Calculated properties

DFT-PBEsol run on alpha-cristobalite SiO2 (101) surface carrying 4.9 × 10¹⁴ single silanols/cm², band of the Si-O stretch of OH bonded to Si (3 modes per cell) at the reacting site after the step O-HfCl3* + N2H4 → O-HfCl2(NHNH2)* + HCl (earlier: HfCl4 binds at O-H and loses Cl as HCl), 1.6 nm² per periodic cell (remark: not checked against measurements; another conformer than in r2SCAN+rVV10; the product may have lower forms) finished: out-of-plane IR intensity per cell = 85 km/mol